Calculated properties

Compound  System  Theory  Remark  Result
H2F3⁻-induced Si–O scission of Si(NH2)2(OH)-OSiH3 (SiON cluster model) in water  plus 3 explicit H2O, etchant conc. 1 M, proceeding associatively on a path other than the lowest found  ωB97M-V/SMD//B3LYP-D4  this method missed its lab check  Gibbs free energy barrier at 25 °C (largest rise from the reactants or any preceding minimum) 97.2 kJ/mol
the aqueous oxidation of the Ge-Si bond of GeH2(OH)-SiH3 (a cluster model of SiGe) by H2O2 with HF  3 further explicit waters, etchant at 1 mol/L, its parts already together, multistep oxidation  LC-ωPBE-D3(BJ)/SMD//B3LYP-D4  this method missed its lab check; ωB97M-V's barriers for Ge and SiGe are far above those from measured etch rates  Gibbs free energy barrier at 25 °C (largest rise from the reactants or any preceding minimum) 119.1 kJ/mol; log10 k (Eyring, per bond, k in s⁻¹, 25 °C, 1 M preassociated etchant) -8.1